DFT results

We ran PET-OMAD-S (machine-learned potential) on orthorhombic TaW₂Mo [No. 35] and found that its softest optical mode frequency at q = 0 (negative if unstable) is 88.16 cm^-1.
When a 2D sheet of orthorhombic lead(II) selenide [No. 63] (1L nanosheet) is calculated with HSE06@PBE (remark: doubtful: the k-points may have missed a band edge, or a crossing of bands), the calculated band-gap energy is 1.83 eV. Experimentally, bulk PbSe (Fm-3m) has a band gap of 0.27 eV (approximate).
We ran PET-MAD-S 1.6 (machine-learned potential) on tetragonal ordered GaSb₀.₅P₀.₅ [No. 115] and found that its elastic Debye temperature θD is 312.8 K.
When a (110) film of HfZrZn (about 9 Å thick) is calculated with DFT (LDA), the calculated band-gap energy is 0.00 eV.